DFT results

NaCN4H3O (Pmma) | r²SCAN+D3(BJ) | mean electron effective mass: 2.20 m_e